Formula	Space group	Case	Theory	Remark	Result
m-ZrO2	-	O self-interstitial next to a substitutional Ti impurity at the Zr site, charge -2, atom: Ti with 7 O at 1.86 to 2.62 Å, part of the defect	PBEsol ΔSCF on r2SCAN geometries	such values missed their lab check, which had only other elements	core-level Ti 2p binding-energy shift (relative to Ti on Zr's site at charge 0) -0.53 eV
2H-AlN	-	substitutional Ti impurity at the Al site next to a substitutional Li impurity at the Al site, charge +1, spin 1, about C1 symmetry, nucleus: Al with 4 N at 1.86 to 1.89 Å, 1.89 Å from the atom with the most spin	hybrid DFT (HSE06)	the ground state is unsure; the isotropic part lacks core polarization	isotropic ²⁷Al hyperfine coupling a -13.5 MHz; axial ²⁷Al hyperfine coupling b (A∥ = a + 2b) 0.50 MHz
lone zirconium adatom on monolayer WS2	-	-	r2SCAN+rVV10	this method missed its lab check on metal adatoms; the adatom is metastable, as it's lower once it enters or rearranges the surface	adsorption energy from the free atom (negative if bound) -2.210 eV
CH2CHCH + O → CH2CCH + OH reaction with all species adsorbed on Rh(100)	-	-	RPBE//rev-vdW-DF2	not checked against measurements	reaction energy (each species adsorbed separately) -0.49 eV
single Si vacancy in the near-interface region of Si4O5N2 on (001)-oriented Si	-	0.6 Å into the Si from interface 2, at a site bonded to 2 O + 2 Si	HISS	one site in one model; includes a wider rearrangement of the stack; the carrier is trapped on other atoms nearby; its rebonding leaves an atom further out short of a bond; the same calculation in HSE06 missed its lab check	effective correlation energy U (charge +1) -0.15 eV
Ni interstitial in a-Y2O3	-	charge -1, mean over cells' lowest sites	DFT (r2SCAN)	a learned potential made the glass; charge or spin leaves the guest in some cells	Bader charge of Ni -0.09 e; net spin moment 1 μB
O-site vacancy in 5:1 In:Y amorphous oxide (cation atomic ratio)	-	-	HISS	a learned potential made the glass; leaves out levels buried in the valence band; some of its traps are shallow in r2SCAN, and may ionise in a larger cell	standard deviation over sites of the filled Kohn-Sham defect level (charge 0) 0.35 eV
Ru(10-10) with its terrace covered by 1.1 F per nm²	-	etch step *RuO3 + *F → RuO3F(g) (the Ru is an adatom, and takes F from the terrace), 0.92 nm² cell	RPBE//r2SCAN+rVV10	not checked against measurements; its electronic state is in doubt; r2SCAN+rVV10's magnetism here may be an artefact; the initial surface has a lower form; the open-shell product is less sure	reaction energy (to the separated products) 5.31 eV
Si-N bond breaking by 2 HF (aqueous, Si3N4 cluster model Si(NH2)F2-NHSiH3)	-	3 further explicit waters, etchant at 1 mol/L, its parts already together, associative path	ωB97M-V/C-PCM//B3LYP-D4	this method missed its lab check; the change with temperature is unreliable; probably overstates the barrier, as another protonated group would leave first; rough, as its top isn't a saddle; ωB97M-V's Si-N barriers are far below those from measured etch rates	log10 of the Eyring rate per bond in s⁻¹ (80 °C, 1 mol/L of preassociated etchant) 5.7
amorphous In-Zn oxide (In:Zn = 1:5)	-	Zn atom (neighbours O at 1.94, 1.95 and 1.95 Å; H at 1.65 Å; nearest metal Zn at 2.85 Å; 1.65 Å from the defect) at an O vacancy holding two H (charge 0; as two H on metals; the missing O was bonded to 2 In and 2 Zn; nearest metals Zn at 2.1 Å, Zn at 2.1 Å, In at 2.2 Å, In at 2.8 Å and Zn at 3.2 Å)	HSE06 on r2SCAN geometries	such values missed their lab check; a learned potential made the glass; the sign means little, as η is near 1	quadrupole coupling C_Q of ⁶⁷Zn -12.8 MHz; field-gradient asymmetry η 0.84
reaction RhCl* → Rh* + Cl* on Si-terminated MnP-type RhSi(011) (axes b < a < c) precovered with 7.6 Cl per nm²	-	1.58 nm² cell	harmonic transition-state theory on r2SCAN+rVV10//rev-vdW-DF2	the same calculation in rev-vdW-DF2 missed its lab check on clean surfaces' barriers; the surface itself rearranges; the layer rearranges into a higher form than its reference, and a lower one may exist; the barrier may be too high, as the path starts above the reactants' lowest state; no saddle, and the path may rise further; may be too fast, as any rise to the separated fragments isn't counted	log10 of the forward rate constant in s⁻¹ (200 °C) -17.4; log10 of the forward rate constant in s⁻¹ (300 °C) -12.2; log10 of the forward rate constant in s⁻¹ (400 °C) -8.5
reaction AlH(iPr-amd)* → Al(iPr-amd)* + H* on Al-terminated Ni2Al3(10-11)	-	iPr-amd: N,N'-diisopropylacetamidinate	harmonic transition-state theory on r2SCAN+rVV10//rev-vdW-DF2	the same calculation in rev-vdW-DF2 missed its lab check on barriers	log10 of the forward rate constant in s⁻¹ (200 °C) 6.4; log10 of the forward rate constant in s⁻¹ (300 °C) 8.1; log10 of the forward rate constant in s⁻¹ (400 °C) 9.4; log10 of the backward rate constant in s⁻¹ (300 °C, per site at unit coverages) 11.0
zirconium-doped α-Ga2O3 (R-3c), 6.25% Ga-site substitution, 2.6×10²¹ cm⁻³	-	periodic array of neutral dopants, at the undoped r2SCAN lattice, no spin-orbit coupling	DFT (r2SCAN)	not checked against measurements	Fermi level above the conduction band edge (undoped host with as many electrons in jellium) 1.813 eV
amorphous In2O3 (a-In2O3)	-	In atom (bonded to 4 O; 3.60 Å from the defect) at an O vacancy (charge 0; the missing O was bonded to 4 In; nearest metals In at 1.9 Å, In at 2.0 Å, In at 2.4 Å, In at 2.5 Å and In at 3.6 Å)	DFT (r2SCAN)	such values missed their lab check, which had only other elements; a learned potential made the glass; it may ionize in a larger cell	quadrupole coupling C_Q of ¹¹⁵In 264 MHz; field-gradient asymmetry η 0.80
Co2Si (amorphous)	-	melt-quenched, begun with parallel moments, atoms at rest	PBEsol + Kubo-Greenwood	this method missed its lab check on glasses; a learned potential made the glass	residual resistivity of one spin channel alone (spin parallel to the starting moments) 270 μΩ cm; residual resistivity of one spin channel alone (spin antiparallel to the starting moments) 370 μΩ cm
CoSi2	Fm-3m	substitutional Ga impurity at the Co site	DFT (r2SCAN)	not checked against measurements	solution energy (against bulk Ga and bulk Co) 2.09 eV